Calculated properties

| crystal | symmetry | case | method | remark | result | lab value |
|---|---|---|---|---|---|---|
| PdCeAs | P63/mmc | - | r2SCAN | - | density 8.17 g/cc; energy relative to the most stable decomposition products -60 meV/atom; cohesive energy of the solid 4.97 eV per atom; DOS at the Fermi level 0.14 per eV per atom | - |
| BaTa2O6 | P-31m | - | HSE06 | - | calculated E_g 5.99 eV | BaTa2O6 (orthorhombic): band gap 4.1 eV |
| SnMgLa2O6 | P21/c | - | HSE06 | - | calculated E_g 5.78 eV | - |
| La2Ni5B4 | C2/m | - | r2SCAN | - | total magnetic moment per atom 0.00 μB/atom | - |
| ZnBeSi2N4 | Pc | - | HSE06+D3 | - | formation energy -1.16 eV per atom | - |
| Ga2Zn2O5 | R3m | Mg at an interstitial site | a hydrogen-like model (on r2SCAN's band mass) | a hydrogen-like estimate | donor level below the CBM 0.02 eV; deepest defect level measured from the nearest band edge 0.09 eV | - |
| Cu3Ta | Pmmn | - | r2SCAN | - | K_0 193 GPa | - |
| Al2BaSi2 | P-3m1 | (10-11) face | r2SCAN | - | work function 3.28 eV | - |
| Sc7ZrB24O48 | P1 | - | r2SCAN | - | K_0 44 GPa | - |
| GaIr2Ge2 | P-3m1 | - | r2SCAN | - | average formation energy E_f for a vacancy set 0.64 eV | - |
| Tl2Te3O7 | P-1 | - | r2SCAN | - | density 6.77 g/cc; energy relative to the most stable decomposition products -1 meV/atom; cohesive energy of the solid 3.61 eV per atom | - |
| In2Pt3Sb | Cmcm | - | r2SCAN+rVV10 | - | G-modulus 43 GPa; modulus of elasticity 117 GPa | - |
| SnTi2O6 | P-31m | - | HSE06 | - | calculated E_g 3.47 eV | - |
| Sn2BF7 | Pnma | - | an optimally tuned hybrid with spin-orbit coupling | - | calculated E_g 7.48 eV | - |
| 4M-YSeF | - | - | r2SCAN+rVV10 | - | total magnetic moment per atom 0.00 μB/atom | - |
| Rb2TeCl4 | P4/mmm | - | r2SCAN+rVV10 | - | total magnetic moment per atom 0.00 μB/atom | - |